Calculated properties

the reaction (MeCp)* → cyclo[C(CH2)CHCHCHCH]* + H* on Si-terminated ZrSi2(021) (axes c < a < b) | r²SCAN+rVV10//rev-vdW-DF2 (remark: not checked against measurements) | energy change of the surface reaction, each species adsorbed on its own -0.56 eV
the reaction Si3H8* → SiH3SiH2SiH2* + H* on Ni/Si-terminated NiSi(111) precovered with 1.9 (EtCp) per nm², 1.54 nm² cell | RPBE//rev-vdW-DF2 (remark: not checked against measurements) | energy change of the surface reaction, each species adsorbed on its own -1.46 eV
GeS₂ in non-crystalline form, reaction Ge-S + HCl → Ge-Cl + H-S of one molecule with one Ge-S bond, single site chosen for a low-energy product: bond length 2.14 Å, Ge under attack with 3 S neighbors, departing S with 2 Ge neighbors and a bond angle of 104° | r²SCAN on r²SCAN+rVV10 geometries (remark: the same calculation in r2SCAN+rVV10 missed its lab check on reaction energies; a learned potential made the glass; the molecule splits at another bond first; the attacked bond doesn't fully break) | reaction energy relative to the gas-phase molecule and the pristine glass (negative = exothermic) -0.62 eV
reaction H2* → 2 H* on Al/Rh-terminated RhAl(110) precovered with 15.8 Al per nm², surface cell area 1.01 nm² | RPBE//rev-vdW-DF2 (remark: not checked against measurements; the surface itself rearranges) | energy change of the surface reaction, each species adsorbed on its own -0.17 eV
dissociation of adsorbed Al(C₂H₅)F into Al(C₂H₅)* and F* on Al-terminated NiAl(100) | RPBE//rev-vdW-DF2 (remark: this method puts whole depositions too far uphill) | energy change of the surface reaction, each species adsorbed on its own -0.53 eV
α-cristobalite SiO₂(101) surface with a single-silanol density of 4.9 nm⁻², reaction O-H* + O-WF5* → (O)2WF4* + HF (later ligand exchange; following O-H* + WF6 → O-WF5* + HF; the grafted W is bonded to one O of the surface), 1.63 nm² surface cell | rev-vdW-DF2//r²SCAN+rVV10 (remark: not checked against measurements) | E_rxn to fully separated products 0.71 eV | E_rxn to the isolated products, best site sampled 0.53 eV | ΔE_rxn (adsorbed products, before desorption) 0.93 eV | E_des of the gaseous product -0.23 eV
reaction HCOOH* → CHOH* + O* on Ru(10-15) precovered with 1.2 DMPD per nm², 1.69 nm² cell, dmpd: 2,4-dimethylpentadienyl | optB88-vdW//rev-vdW-DF2 (remark: not checked against measurements) | energy change of the surface reaction, each species adsorbed on its own -0.68 eV
the reaction Al(N(CH3)2)2Cl* → Al(N(CH3)2)2* + Cl* on Al/Ru-terminated RuAl(110) | RPBE//rev-vdW-DF2 (remark: this method puts whole depositions too far uphill) | energy change of the surface reaction, each species adsorbed on its own 0.56 eV
amorphous CaMgSi2O6, reaction Ca-O + H2 → Ca-H + H-O of one molecule with one Ca-O bond, at one 2.36 Å bond picked as typical, with the attacked Ca bonded to 6 O, and the leaving O to 1 Si, 1 Mg and 1 Ca at angles of 104° and 129° to the bond | r²SCAN on r²SCAN+rVV10 geometries (remark: the same calculation in r2SCAN+rVV10 missed its lab check on reaction energies; a learned potential made the glass; other bonds change too; the search is unsure in glasses with a metal; the attacked bond doesn't fully break) | reaction energy relative to the gas-phase molecule and the pristine glass (negative = exothermic) 2.41 eV
surface step SiIOCH(CH₃)₂* → CH₃CH(CH₃)O* + SiI* on silicon/titanium-terminated C54-TiSi₂(131), cell axes a < b < c | optB88-vdW//rev-vdW-DF2 (remark: not checked against measurements) | energy change of the surface reaction, each species adsorbed on its own -0.32 eV
step from cyclo[CCHCHCHCHCH]* and O* (initial state) to cyclo[CCCHCHCHCH]* and OH* (final state) on the Ir(100) facet | r²SCAN+rVV10//rev-vdW-DF2 (remark: not checked against measurements) | energy change of the surface reaction, each species adsorbed on its own -0.37 eV
amorphous TiSi2O6, reaction Si-O + H2O → Si-OH + H-O of one molecule with one Si-O bond, at one 1.61 Å bond picked as typical, with the attacked Si bonded to 4 O, and the leaving O to 2 Si at an angle of 155° to the bond | r²SCAN+rVV10 (remark: this method missed its lab check on reaction energies; a learned potential made the glass; other bonds change too; the search is unsure in glasses with a metal) | reaction energy relative to the gas-phase molecule and the pristine glass (negative = exothermic) -0.19 eV
Al(N(CH₃)₂)3Cl* ⟶ Al(N(CH₃)₂)3* + Cl* over Al-terminated D023-ZrAl₃(110) | r²SCAN+rVV10//rev-vdW-DF2 (remark: this method puts whole depositions too far uphill) | energy change of the surface reaction, each species adsorbed on its own -0.39 eV
elementary step SiCl₄(ads) → SiCl₃(ads) + Cl(ads) on PF₃-precovered (2.9 nm⁻²) δ-Ni₂Si(100) with Ni termination, indexed in the b < a < c setting, surface cell area 1.05 nm² | optB88-vdW//rev-vdW-DF2 (remark: not checked against measurements) | energy change of the surface reaction, each species adsorbed on its own -1.11 eV
decomposition of chemisorbed or physisorbed CH₃CCH₂ to surface-bound CH₃CCH and H on Si/Ti-terminated Ti₅Si₃(0001) | r²SCAN+rVV10//rev-vdW-DF2 (remark: not checked against measurements; run without spin, with rev-vdW-DF2's change with spin added; the program warned about an electronic state) | energy change of the surface reaction, each species adsorbed on its own -2.04 eV
hydrogenated amorphous silicon, with 10% H (modelled as H12Si108), reaction Si-H + CH3OH → Si-OCH3 + H2 of one molecule with one Si-H bond, at one 1.49 Å bond picked for a low product, with the attacked Si bonded to 1 H and 3 Si, and the leaving H to 1 Si | PBE0-D3(BJ) on r²SCAN+rVV10 geometries (remark: the same calculation in r2SCAN+rVV10 missed its lab check on reaction energies; a learned potential made the glass; some cells of the glass have a lower form) | E_products − E_reactants (free molecule and empty glass as reactants, byproduct removed to the gas phase) -0.70 eV
reaction Sc(Me-amd)Cp2* → ScCp2* + Me-amd* on Sc/Si-terminated ScSi(010) (axes c < a < b), Me-amd: N,N'-dimethylacetamidinate | optB88-vdW//rev-vdW-DF2 (remark: this method puts whole depositions too far uphill; an adsorbate's ring lies on the surface, and has nearly left its metal) | energy change of the surface reaction, each species adsorbed on its own -0.09 eV
reaction NiCp2* + H* → Ni(Cp)* + CpH* on Ni(111) | optB88-vdW//rev-vdW-DF2 (remark: this method puts whole depositions too far uphill) | energy change of the surface reaction, each species adsorbed on its own -1.27 eV
the reaction Al(C2H5)* → Al* + C2H5* on Al/Cu-terminated η2-CuAl(001) (axes b < c < a) | r²SCAN+rVV10//rev-vdW-DF2 (remark: this method puts whole depositions too far uphill) | energy change of the surface reaction, each species adsorbed on its own -0.18 eV
otherwise unpassivated Si(001)-(2×1), reaction SbH2* → SbH* + H* (decomposition of an adsorbed fragment; the group's H moves to a surface Si atom that is three or more bonds from its site, and its Sb atom bonds to a surface Si atom that is bonded to its site) at the two atoms of one dimer (Si-SbH2 and Si-H), 2.36 nm² surface cell | rev-vdW-DF2//r²SCAN+rVV10 (remark: not checked against measurements; a bare dimer is flat rather than buckled in some state) | E_rxn -0.11 eV | energy of reaction to the product, lowest-energy site found -1.23 eV
decomposition of chemisorbed or physisorbed CHCC to surface-bound CCC and H on Co/Si-terminated CoSi₂(110) | RPBE//rev-vdW-DF2 (remark: not checked against measurements) | energy change of the surface reaction, each species adsorbed on its own 0.93 eV
the reaction Mo(C6H6)2(NH3)* → Mo(C6H6)(NH3)* + C6H6* on Mo/N-terminated β-Mo2N(001) | RPBE//rev-vdW-DF2 (remark: this method puts whole depositions too far uphill; an adsorbate's ring lies on the surface, and has nearly left its metal; close to its periodic image, so may depend on the cell's size) | energy change of the surface reaction, each species adsorbed on its own -0.55 eV
elementary step CH₃CH₂OH* → CH₃CH₂O* + H* over Mo(110) in the presence of 1.7 adsorbed PhEt molecules per nm², 1.75 nm² cell, PhEt: ethylbenzene | rev-vdW-DF2 (remark: not checked against measurements; the search may have missed a lower arrangement of the layer) | energy change of the surface reaction, each species adsorbed on its own -1.61 eV
otherwise clean GaAs(110), reaction H* + H* → H2(g) (recombinative desorption) at two bonded surface atoms (Ga-H and Bi-H), 1.35 nm² cell | ωB97M-V//r²SCAN+rVV10 (remark: not checked against measurements) | E_rxn to fully separated products -0.39 eV | ΔE_rxn (adsorbed products, before desorption) -0.51 eV | E_des of the gaseous product 0.11 eV